Computed values

[GGA-PBEsol] ZnGeN2 (space group R3m): bulk modulus = 164 GPa
[GGA-PBE] zinc-blende Si₀.₅Ge₀.₅ (space group F-43m): bulk modulus = 74 GPa
[GGA-PBEsol] pyrochlore Lu₂Zr₂O₇ (space group Fd-3m): bulk modulus = 179 GPa
[PET-OMat-S (machine-learned potential)] Sc4AlRu3 (space group Im-3m): bulk modulus = 122 GPa
[MACE-MPA-0 (machine-learned potential)] Ba4TiSn3O12 (space group Im-3m): bulk modulus = 139 GPa
[PET-OMat-S (machine-learned potential)] In₉Al₂GaN₁₂ (space group P31m): bulk modulus = 129 GPa
[SevenNet-l3i5 (machine-learned potential)] La2ScAlO6 (space group Cm): bulk modulus = 113 GPa
[EAM (force field)] NiAgCu₂ (space group P-3m1): bulk modulus = 116 GPa
[MACE-MPA-0 (machine-learned potential)] La5Y3O8H8 (space group P-4m2): bulk modulus = 105 GPa
[GGA-PBEsol] Si₃GeN₄O₂ (space group P1): bulk modulus = 112 GPa
[SevenNet-l3i5 (machine-learned potential)] VNbO₄ (space group Pmn2₁): bulk modulus = 162 GPa
[GGA-PBE] SnGe3Se2Te2 (space group Pm): bulk modulus = 33 GPa